Within BLYP, SrLaAg2Ge2 in P-3m1, #164 is found to have a mean density of states in a window of roughly ±0.4 eV centred on EF of 0.645 states/eV per atom. Within mBEEF, the point defect Sc(As) in Cu3AsS4 in P-43m, #215 (substituted fraction x = 1/4) (remark: doubtful: it includes the strain energy of another functional's geometry) is found to have a substitution energy E_sub of -4.15 eV. Within HSE12, a (110) slab of RuPtNi3Al5 in P4mm, #99 (d_slab = 4.2 Å) (remark: doubtful) is found to have a mean density of states in a window of roughly ±0.2 eV centred on EF of 0.391 states/eV per atom. A (100) film of LaIr2Al2 (about 8 Å thick (on the ordered crystal's own axes), with Cd for the outermost Al) was studied in DFT-PBEsol, where its workfunction equals 4.05 eV. Within SCAN+rVV10, Ga2AlAsSb2 in C222, #21 (remark: doubtful: it includes the strain energy of another functional's geometry) is found to have an enthalpy of formation of -0.22 eV atom⁻¹. Within DFT-HSE06, a (11-20) slab of Pb2SnSTe2 in P3m1, #156 (d_slab = 11.0 Å) is found to have a calculated energy band gap of 1.08 eV. Within DFT-r2SCAN, Ge5S6 in C2/m (remark: doubtful: it includes the strain energy of another functional's geometry) is found to have an enthalpy of formation of -0.17 eV atom⁻¹. Within DFT-PBEsol, Mg3ZnCd2S3Se3 in Cm is found to have an enthalpy of formation of -0.97 eV atom⁻¹. A nanosheet of AlB2N3 in P63/mcm, #193 (3-layer-thick film) was studied in DFT (LDA), where its ionisation energy equals 5.60 eV. A (10-10) slab of LaPdHg in P-62m, #189 (d_slab = 20.0 Å) was studied in r²SCAN+D3(BJ)-ATM, where its workfunction equals 3.11 eV. Within DFT-r2SCAN, the (010) surface of CaScNi2Al4 in Amm2 (6.0 Å film) is found to have an average distance from each atom to its closest neighbor of 2.505 Å, an extent of the slab's atomic coordinates along the surface normal of 4.612 Å and a shortest interatomic distance of 2.408 Å. γ-TiAl in P4/mmm, #123 was studied in DFT (LDA), where its mean density of states in a window of roughly ±0.4 eV centred on EF equals 0.919 states/eV per atom.